Computed values

Pt4S2Se5Te (P3m1, no. 156); r2SCAN+D3(BJ); density of states N(E) averaged over approximately EF ± 0.4 eV: 0.248 states/eV per atom
VCrPd6 (P4/mmm); HSEsol; density of states N(E) averaged over approximately EF ± 0.4 eV: 0.530 states/eV per atom; spin polarisation near the Fermi level: 23.15 %; largest local magnetic moment (spin contribution): 3.577 Bohr magnetons
RhPdZnAl (P4mm, no. 99); HSE12s; density of states N(E) averaged over approximately EF ± 0.2 eV: 0.223 states/eV per atom; mean Fermi speed: 8.107 10⁵ m/s
AuIn2 (Fm-3m), V substituting for Au, 1 in 8; PET-OMat-S (machine-learned potential); substitution energy E_sub: 1.76 eV
Ti2WNi (P4/mmm); HSE06; density of states N(E) averaged over approximately EF ± 0.2 eV: 0.631 states/eV per atom; mean Fermi speed: 4.711 10⁵ m/s
LaNiO3 (R-3c); AM05; density of states N(E) averaged over approximately EF ± 0.4 eV: 0.452 states/eV per atom; spin polarisation near the Fermi level: -10.91 %; largest local magnetic moment (spin contribution): 0.177 Bohr magnetons
LiRuO3 (R-3c, no. 167), substitutional magnesium impurity at the lithium site (Mg_{Li}), 1 in 8; r2SCAN (remark: doubtful: the cell's symmetry or starting geometry may have kept it from a lower structure); average nearest-neighbor distance at the 3-coordinate dopant site: 1.926 angstrom
Sb4Te3 (R-3m, no. 166), substitutional chromium impurity at the antimony site (Cr_{Sb}) (3-fold site), 1 in 16; LDA; calculated HOMO-LUMO energy gap ΔEHL: 0.000 eV
Ti3Ni3GeSi2 (P-62m, no. 189), (10-10) surface plane, 5.3 Å film; r2SCAN; WF: 3.58 eV
Hf2Pt2S3Se5, neutral vacant selenium site (Va_{Se}) (site 3 of 3) in a sheet, 36-atom cell; PBEsol (remark: doubtful); electron affinity: 5.30 eV
Ge5Se6 (C2/m, no. 12); PBEsol; a: 6.607 angstrom; lattice parameter b: 11.52 angstrom; length of lattice vector c: 6.685 angstrom; crystal density: 5.795 g/cm3; average nearest-neighbor distance ⟨dNN⟩: 2.652 angstrom; ∠(a, c) of the conventional cell: 109.5 deg
Cd5S2Se3 (Imm2, no. 44), (100) surface plane, 6.3 Å film; BEEF-vdW (remark: doubtful: it includes the strain energy of another functional's geometry); γ_surf: 0.38 J m-2